Computed values

Al1 Sc2 Y1 (space group P4/mmm), neutral antisite Al on the Sc sublattice, vs. pure elements, 32 atoms/cell by PBEsol => formation energy -0.42 eV